Computed values

Within HSE06, Ta6CAs5 (space group Amm2) is found to have an electronic density of states near the Fermi level (within about 0.4 eV) of 0.404 states/eV per atom.
MoPdPt (space group No. 65) was studied in BEEF-vdW, where its electronic density of states near the Fermi level (within about 0.2 eV) equals 0.844 states/eV per atom.
TaCo2 (space group No. 227) (ferromagnetic) was studied in OFR2, where its formation enthalpy equals -0.22 eV atom⁻¹.
Ti3Ta5 (space group No. 123) was studied in r2SCAN, where its electronic density of states near the Fermi level (within about 0.2 eV) equals 1.837 states/eV per atom.